Calculated properties

crystal, space group, method, DOS within ~0.4 eV of E_F [states/eV per atom]
TaNb₅N₆ (tantalum niobium nitride), Amm2, r2SCAN meta-GGA, 0.119